{"formula": "cubic indium monophosphide", "sg": "F-43m, No. 216", "case": "under uniaxial strain of +1.2% in the [110] direction", "experiment": "unstrained InP (zincblende, F-43m): band gap 1.34 eV (300 K)", "xc": "PBEsol", "calculated E_g^dir [eV]": 0.490}
{"formula": "cubic cadmium monosulfide", "sg": "F-43m, No. 216", "case": "biaxially strained by +0.75% in the (110) plane", "experiment": "unstrained CdS (sphalerite, F-43m): band gap 2.42 eV (298 K)", "xc": "PBE", "calculated E_g^dir [eV]": 1.117}